First-principles data

## BaAu₂SnTe₄ [#23]
LDA results
remark: doubtful: the gap is so narrow that the bands may be crossed or inverted
calculated smallest direct gap: 0.116 eV

## PbCd₃Se₂S₂ [#5], sheared by +3% between the [001] and [010] axes
PBEsol results
calculated smallest direct gap: 1.853 eV